Computed values

Ta(CH$_{3}$O)$_{3}$(NH)* dissociation into Ta(CH$_{3}$O)$_{2}$(NH)* + CH$_{3}$O* on the nitrogen-terminated (10$\bar{1}$1) surface of ε-TaN | r2SCAN+rVV10//rev-vdW-DF2 (remark: the same calculation in rev-vdW-DF2 missed its lab check) | activation barrier from the adsorbed reactant: 0.62 eV
the reaction CH3N(C)CH2* → CH3N(C)CH* + H* on W(110) | r2SCAN+rVV10//rev-vdW-DF2 (remark: the same calculation in rev-vdW-DF2 missed its lab check) | activation barrier from the adsorbed reactant: 0.37 eV
reaction NH3* → NH2* + H* on Ru(0001) precovered with 2.0 tmm per nm², 1.02 nm² cell, tmm: trimethylenemethane | optB88-vdW//rev-vdW-DF2 (remark: the same calculation in rev-vdW-DF2 missed its lab check on clean surfaces' barriers) | activation barrier from the adsorbed reactant: 1.15 eV | reverse activation barrier from the separately adsorbed products: 1.47 eV | energy of the transition state less that on the clean surface, both relative to the gas: 0.17 eV
Cl-transfer step from adsorbed SiCl(CH$_{3}$)$_{3}$ to the Cu(111) surface, SiCl(CH$_{3}$)$_{3}$* → Si(CH$_{3}$)$_{3}$* + Cl* | rev-vdW-DF2 (remark: this method missed its lab check) | activation barrier from the adsorbed reactant: 1.00 eV | energy of the transition state relative to the gas-phase reactant: 0.56 eV